Task: estimate the r2SCAN meta-GGA result for SrMg2Ni (space group Cmcm).
Answer: volumetric mass density 3.349 g/cc, ⟨dNN⟩ 2.815 angstrom, unit cell dimension a 4.287 angstrom, unit cell dimension b 11.18 angstrom, c-axis length 8.063 angstrom and average Ni-site bond length (9 nearest neighbors) 2.886 angstrom

Q: What does r2SCAN meta-GGA give for Mg₃CoO₆ (space group R3̄, rhombohedral)?
A: The volumetric mass density is 3.773 g/cc, the ⟨dNN⟩ is 1.891 angstrom, the unit cell dimension a is 8.392 angstrom, the c-axis length is 9.865 angstrom and the average Co-site bond length (6 nearest neighbors) is 1.833 angstrom.